compound & symmetry & theory & maximum distance from Ca to its first-shell neighbors [Å] \\
\hline
CrB-type CaSi & Cmcm & GGA-PBEsol & 3.864 \\